Computed values

When the (110) surface of rock-salt SrS (Fm-3m) (10.7 Å film) is calculated with PBE, the E<sub>vac</sub> − E<sub>VBM</sub> is 4.03 eV.
We ran HSE06 on the (001) facet of KSbO<sub>2</sub> (#15) (t<sub>film</sub> = 6.9 Å) and found that its conduction band minimum below the vacuum level is 2.28 eV.